DFT results

We ran HISS on FePd3 in P4/mmm and found that its calculated band gap is 0.00 eV. In experiments on FePd3 (Pm-3m), the band gap is 0 eV (a metal, no gap).

When Be2STe in I-42d is calculated with hybrid DFT (HSE06), the calculated band gap is 2.96 eV.

We ran r2SCAN+rVV10 on SnSTe in Pmna and found that its formation energy is -0.29 eV per atom.

We ran DFT (PBEsol) on FeNi2Ga in P4/mmm (external pressure of 2.5 GPa) and found that its volume per atom is 11.1 Å^3/atom.

We ran hybrid DFT (HSE06) on Ba2MgSeO6 in Fm-3m (+2.4% biaxial strain in the (001) plane) and found that its calculated direct band gap is 2.430 eV and its median ħω of optical transitions is 11.08 eV.

We ran hybrid DFT (HSE06) on scheelite gadolinium orthoarsenate (keeping the GdTaO4 lattice) (remark: doubtful) and found that its orientationally averaged effective hole mass (harmonic average) is 1.980 m_e.

We ran PBEsol+SOC on Cs2NaSmCl6 in Fm-3m (external pressure of 6 GPa) and found that its net magnetic moment μ is 0.50 μB/atom.

We ran r2SCAN+rVV10 on Re2MoTe6 in C2/m (at 8 GPa) and found that its DOS within ~0.2 eV of EF is 0.442 states/eV per atom.

When Mn2Mo3Pt2Ni3 in P4/mmm (keeping the Mn2Fe3Pt2Ni3 lattice) is calculated with DFT (PBEsol), the c13 is 271.8 GPa, the c33 is 438.2 GPa, the c44 is 202.6 GPa, the maximum site-projected spin moment is 2.755 Bohr magnetons, the Voigt-Reuss-Hill Poisson ratio ν_VRH is 0.307 and the longitudinal wave speed cL in a polycrystal is 5.902 km s⁻¹.

When rosiaite-type lead metaantimonate is calculated with DFT (PBEsol), the orientationally averaged effective hole mass (harmonic average) is 0.672 m_e.

We ran DFT (r2SCAN) on Ir6NiRu in Cmmm (-1.2% biaxial strain in the (001) plane) and found that its volume per atom is 13.6 Å^3/atom.

When Y3PdNiCuGa3 in P-6 is calculated with TM, the DOS within ~0.2 eV of EF is 0.720 states/eV per atom.

When Li2HgSiS2Se2 in Fmm2 is calculated with hybrid DFT (HSE06) (remark: doubtful), the orientationally averaged effective hole mass (harmonic average) is 0.963 m_e.

When Fe6PtPd in Cm is calculated with MACE-MPA-0 (machine-learned potential), the polycrystalline transverse sound velocity is 2.018 km s⁻¹ and the Debye temperature derived from elastic moduli is 287.9 K.

We ran hybrid DFT (HSE06) on Ga4AlAs3Sb2 in Imm2 (external pressure of 2 GPa) and found that its cell parameter a is 4.109 Å, its unit-cell edge length b is 4.110 Å, its unit cell dimension c is 28.95 Å, its density ρ is 5.258 g/cc, its average nearest-neighbor distance is 2.501 Å and its shortest bond length from Al to its first coordination sphere is 2.459 Å.

When RbPH in P1 is calculated with AM05, the formation energy is -0.29 eV per atom.

When Sn3Si3N8 in C2 (under uniaxial strain of +1.5% in the [001] direction, other dimensions fixed) is calculated with DFT (PBEsol), the calculated direct band gap is 1.337 eV.

We ran RPA@r2SCAN on MgSO in Imm2 and found that its formation energy is -1.47 eV per atom.

We ran r2SCAN-L on lithia in Pnma (under uniaxial strain of +0.75% in the [001] direction) (remark: doubtful) and found that its orientationally averaged effective hole mass (harmonic average) is 1.614 m_e.

We ran DFT (r2SCAN) on Mg3CdHf4Pd6 in Pm and found that its formation energy is -0.51 eV per atom.

We ran hybrid DFT (HSE06) on ScNaV2O7 in C2 (keeping the ScAgV2O7 lattice) and found that its calculated direct band gap is 4.763 eV.

We ran rVV10 on C7H3F2N in P21/m (external pressure of 2 GPa) (remark: doubtful) and found that its orientationally averaged effective hole mass (harmonic average) is 2.521 m_e.

We ran r2SCAN+D3(BJ)-ATM on C6Cl4BrNO in P21 and found that its lowest zone-center optical phonon frequency (negative if imaginary) is 10.47 cm^-1.

We ran DFT (r2SCAN) on CsScH2P2O8 in P21/c (under uniaxial strain of +4.5% in the [100] direction) and found that its lowest zone-center optical phonon frequency (negative if imaginary) is 35.49 cm^-1, its mean high-frequency relative permittivity is 2.706 and its mean long-wavelength refractive index is 1.645.

When La2GdAg in I4/mmm is calculated with DFT (r2SCAN), the net magnetic moment μ is 2.12 μB/atom.

We ran hybrid DFT (HSE06) on sodium iodate in Pm-3m and found that its calculated band gap is 0.00 eV.

When HfZrMoS6 in P312 is calculated with rev-vdW-DF2 (remark: doubtful: the cells may be in different spin or electronic states, so their differences needn't come from the stated change), the volume per atom is 20.1 Å^3/atom.

When TiSnS2Se2 in C2/m ((100) biaxial strain, ε = +1.6%) is calculated with r2SCAN+rVV10, the DOS within ~0.2 eV of EF is 0.198 states/eV per atom, the strain energy is 4.319 meV/atom and the average of the two in-plane principal stresses (tension taken as positive) is 1.875 GPa.

We ran hybrid DFT (HSE06) on BWO in C2/m ((100) biaxial strain, ε = -1%) and found that its calculated band gap is 3.07 eV.

We ran r2SCAN+SOC on Hf3Ru4N7 in C2/m and found that its calculated band gap is 0.00 eV.

When TiIrSi in Pnma (at 10 GPa) is calculated with DFT (PBEsol), the spectral reflectance at 589 nm is 51.44 %, the refractive index at a wavelength of 589 nm is 3.666, the optical extinction coefficient at a wavelength of 589 nm is 2.903, the refractive index at a wavelength of 193 nm is 1.978 and the optical extinction coefficient at a wavelength of 193 nm is 2.207.

We ran DFT (PBEsol) on thallium lead trichloride in Pnma and found that its orientationally averaged effective hole mass (harmonic average) is 0.806 m_e.